Computed values

Task: estimate the HSE06 result for rhombohedral Al1 Hf1 In1 Mg1 O6 [R3].
Answer: theoretical band gap 5.43 eV

Q: What does LAK give for tetragonal hafnium telluride (Hf<sub>3</sub>Te<sub>2</sub>) [I4/mmm] (biaxially strained by +2.4% in the (001) plane)?
A: The theoretical band gap is 0.00 eV.